DFT results

RPBE//rev-vdW-DF2 run on CH₂C(CH)CH₂(ads) → CH₂C(C)CH₂(ads) + H(ads) on Al-terminated Ni₂Al₃(10-11) finished: activation energy from the adsorbed reactant = 1.76 eV
RPBE//rev-vdW-DF2 run on CH₃OH* dissociation to CH₂OH* + H* on Cl/Rh(211) with 5.6 Cl atoms/nm², cell cross-section 1.07 nm^2 (remark: the barrier may be too high, as the path starts above the reactants' lowest state) finished: activation energy from the adsorbed reactant = 0.92 eV, activation energy of the reverse reaction from the separately adsorbed products = 0.50 eV, E_TS(covered) − E_TS(clean), both relative to the gas phase = 0.47 eV
RPBE//rev-vdW-DF2 run on the reaction SiI4* → SiI3* + I* on Co/Si-terminated CoSi2(110) (remark: the reactant is unbound in this method, so this means little) finished: activation energy from the adsorbed reactant = 0.10 eV
RPBE//rev-vdW-DF2 run on reaction MoH2(EtCp)2* → MoH2(cyclo[C(CHCH3)CHCHCHCH])(EtCp)* + H* on Mo(110) precovered with 1.7 (EtCp) per nm², cell cross-section 1.75 nm^2 (remark: an adsorbate's ring lies on the surface, and has nearly left its metal) finished: activation energy from the adsorbed reactant = 1.14 eV
r2SCAN+rVV10//rev-vdW-DF2 run on the reaction SiH3N(CH3)2* → SiH2N(CH3)2* + H* on Si-terminated NbSi2(10-12) precovered with 16.3 F per nm², 1.53 nm² cell (remark: the same calculation in rev-vdW-DF2 missed its lab check on clean surfaces' barriers; the surface itself rearranges; it may split as it lands; the layer has a lower arrangement that the search missed; the layer rearranges into a higher form than its reference, and a lower one may exist; may include a further rebuilding of the surface) finished: activation energy from the adsorbed reactant = 0.78 eV
RPBE//rev-vdW-DF2 run on reaction AlH3(N(CH3)3)* → AlH2(N(CH3)3)* + H* on Al/Ni-terminated NiAl(110) precovered with 3.7 (Cp) per nm², cell cross-section 1.64 nm^2 (remark: the layer rearranges into a higher form than its reference, and a lower one may exist; the reactant is unbound in this method, so this means little) finished: activation energy from the adsorbed reactant = 0.11 eV
optB88-vdW//rev-vdW-DF2 run on CHOH(ads) → HCO(ads) + H(ads) on RuAl(110) with mixed Al/Ru termination (remark: the same calculation in rev-vdW-DF2 missed its lab check; further bonds break past the saddle) finished: activation energy from the adsorbed reactant = 0.72 eV
optB88-vdW//rev-vdW-DF2 run on dissociation of adsorbed H₂O into OH* and H* on Ru(10-15) carrying 0.6 p-cymene per nm², 1.69 nm² cell, cymene: p-cymene (remark: the same calculation in rev-vdW-DF2 missed its lab check on clean surfaces' barriers; the search may have missed a lower arrangement of the layer) finished: activation energy from the adsorbed reactant = 0.65 eV, activation energy of the reverse reaction from the separately adsorbed products = 1.52 eV
RPBE//rev-vdW-DF2 run on MoO₂Cl₂* → MoOCl₂* + O* on Si-terminated Mo₃Si(110) with 8.9 Si/nm² preadsorbed, cell cross-section 1.35 nm^2 (remark: an adsorbed state may be short-lived) finished: activation energy from the adsorbed reactant = 0.46 eV
r2SCAN+rVV10//rev-vdW-DF2 run on dissociation of adsorbed CoCl₂ into adsorbed CoCl and Cl on Al/Co-terminated CoAl(110) with 14.3 preadsorbed Al atoms per nm², cell cross-section 0.91 nm^2 (remark: the same calculation in rev-vdW-DF2 missed its lab check on clean surfaces' barriers; an adsorbed state may be short-lived; it may split as it lands; the slab's lower magnetic state isn't used; may be off by tenths of an eV, from the treatment of spin) finished: activation energy from the adsorbed reactant = 0.46 eV
RPBE//rev-vdW-DF2 run on bond scission of adsorbed HCHO that gives HCO* and H* on iridium (100) finished: activation energy from the adsorbed reactant = 0.00 eV, transition-state energy referenced to the vapor-phase reactant = -0.61 eV
r2SCAN+rVV10//rev-vdW-DF2 run on SiI₂* → SiI* + I* on Si-terminated TaSi₂(10-12) with 15.7 Si/nm² preadsorbed, cell cross-section 1.53 nm^2 (remark: the same calculation in rev-vdW-DF2 missed its lab check on clean surfaces' barriers; the surface itself rearranges; the layer rearranges into a lower form than its reference; the barrier may be too high, as the path starts above the reactants' lowest state; counts from the reactant's rearranged layer; the top may be too high, as its layer is in a higher form than the reactant's; the layer is metastable) finished: activation energy from the adsorbed reactant = 0.37 eV, activation energy of the reverse reaction from the separately adsorbed products = 0.79 eV
RPBE//rev-vdW-DF2 run on reaction CH* → C* + H* on Al-terminated D023-ZrAl3(110) (remark: the surface itself rearranges) finished: activation energy from the adsorbed reactant = 1.75 eV
r2SCAN+rVV10//rev-vdW-DF2 run on the reaction AlH2(Me-amd)* → AlH2* + Me-amd* on Cu(111), Me-amd: N,N'-dimethylacetamidinate (remark: the same calculation in rev-vdW-DF2 missed its lab check; DFT didn't follow the whole path) finished: activation energy from the adsorbed reactant = 0.63 eV
optB88-vdW//rev-vdW-DF2 run on reaction Hf(NH2)Cp2Cl* → HfCp2Cl* + NH2* on Hf/N-terminated HfN(100) (remark: the same calculation in rev-vdW-DF2 missed its lab check) finished: activation energy from the adsorbed reactant = 0.81 eV
optB88-vdW//rev-vdW-DF2 run on elementary step CCCHCCF₂* → CCCHCCF* + F* on the Al/Cu-terminated θ-CuAl₂(101) surface (remark: the same calculation in rev-vdW-DF2 missed its lab check; the saddle has no imaginary mode on a rigid slab) finished: activation energy from the adsorbed reactant = 0.59 eV
optB88-vdW//rev-vdW-DF2 run on reaction Zr(cyclo[C(CH2)CHCHCHCH])(MeCp)* → Zr(MeCp)* + cyclo[C(CH2)CHCHCHCH]* on Si-terminated ZrSi2(021) (axes c < a < b) (remark: the same calculation in rev-vdW-DF2 missed its lab check; a lower path, on which other bonds change too, may exist; only an estimate, as no saddle converged) finished: activation energy from the adsorbed reactant = 1.54 eV
RPBE//rev-vdW-DF2 run on decomposition of SiIN(CH₃)₂* into SiN(CH₃)₂* and I* over Si/Ti-terminated TiSi₂(131) in the C54 phase (lattice constants ordered a < b < c) (remark: a bond is so stretched that an adsorbate may be little more than its pieces) finished: activation energy from the adsorbed reactant = 0.38 eV
RPBE//rev-vdW-DF2 run on reaction TiCpCl* → Ti(Cp)* + Cl* on Si/Ti-terminated Ti5Si3(0001) (remark: the program warned about an electronic state) finished: activation energy from the adsorbed reactant = 0.11 eV
rev-vdW-DF2 run on AlH(CH₃)₂* dissociation to AlH(CH₃)* and CH₃* on Al–Ir-terminated IrAl(110) with an adlayer of 3.9 Al atoms nm⁻², cell cross-section 1.02 nm^2 (remark: this method missed its lab check on clean surfaces' barriers; it may split as it lands; the saddle is mainly another motion than the bond's breaking) finished: activation energy from the adsorbed reactant = 0.66 eV
optB88-vdW//rev-vdW-DF2 run on reaction Hf(CH3O)(MeCp)(CH3)* → Hf(MeCp)(CH3)* + CH3O* on Si-terminated HfSi(210) (axes b < c < a) (remark: the same calculation in rev-vdW-DF2 missed its lab check) finished: activation energy from the adsorbed reactant = 1.32 eV
optB88-vdW//rev-vdW-DF2 run on step in which adsorbed cyclo[CH₂CH₂CH₂CH₂CH₂] gives up H to the Al/Cu-terminated η2-CuAl(001) surface (axes b < c < a), leaving cyclo[CH₂CH₂CH₂CH₂CH]* (remark: the same calculation in rev-vdW-DF2 missed its lab check) finished: activation energy from the adsorbed reactant = 1.32 eV, transition-state energy referenced to the vapor-phase reactant = 0.81 eV
optB88-vdW//rev-vdW-DF2 run on the reaction Si2H6* → 2 SiH3* on Co/Si-terminated CoSi(100) precovered with 1.3 iPr-amd per nm², 1.56 nm² cell, iPr-amd: N,N'-diisopropylacetamidinate (remark: the same calculation in rev-vdW-DF2 missed its lab check on clean surfaces' barriers; it may split as it lands; the barrier may be too high, as the path starts above the reactants' lowest state) finished: activation energy from the adsorbed reactant = 1.17 eV